The recoil ejection of Hf from the surface of reconstructed bare monoclinic HfO2(001) with O then replaced by S at 8.5 per nm² (kick along the outward normal to the Hf atom, which has 2 Hf-O and 4 Hf-S bonds to the surface and lies 1.38 Å below the highest atom, 1.06 nm² cell at 0 K, one trajectory after a recoil of 14.1 eV, the departing fragment being the kicked atoms with any ligands that hung on them, less any that have broken away) was studied in r2SCAN molecular dynamics (remark: may be off, as the trajectory didn't conserve energy well), where its magnetic moment within the departing fragment's atomic spheres (at 123.25 fs) equals 0.00 μB, its magnetic moment within the departing fragment's atomic spheres (at 153.25 fs) equals 0.00 μB, its magnetic moment within the departing fragment's atomic spheres (at 204.25 fs) equals 0.00 μB and its magnetic moment within the departing fragment's atomic spheres (at 303.25 fs) equals 0.00 μB.